Computed values

HSE06 gives W on the Ga site in GaN (charge +2, spin 1/2, about Cs symmetry, nucleus: Ga with 4 N at 1.93 to 2.03 Å, 3.28 Å from the atom with the most spin) (remark: the isotropic part lacks core polarization) a gallium-69 hyperfine parameter along the principal axis of weakest coupling of 93.4 MHz, an intermediate-magnitude principal value of the ⁶⁹Ga hyperfine tensor of 94.1 MHz and a ⁶⁹Ga principal hyperfine coupling constant (largest in magnitude) of 115 MHz.